compound & system & theory & remark & IR intensity per cell with the field normal to the surface [km/mol] \\
\hline
otherwise H-terminated Si(110) & band of the torsion of SiH bonded to Ge (mixed with the bend of H bonded to two Si; one mode per cell) at the reacting site after the step SiH2Cl* → SiH* + HCl(g) (at two bonded surface atoms (Ge-SiH2Cl and Ge-H)), 1.3 nm² cell & r²SCAN+rVV10 & not checked against measurements; this method's intensities are noisy on Si and Ge, and weak ones by twofold or more; the product may have lower forms & 1.3 \\
α-cristobalite SiO2(101) with 4.9 single silanols per nm² & band of the antisymmetric N-C stretch of CH3 bonded to N (mixed with the rock of CH3 bonded to N; skeletal bend at Si bonded to two C, N and O; one mode per cell) at the reacting site after the step O-H* + SiMe2(NMe2)2 → O-SiMe2(NMe2)* + HNMe2, 1.6 nm² cell & GGA-PBEsol & not checked against measurements; the product may have lower forms & 0.0 \\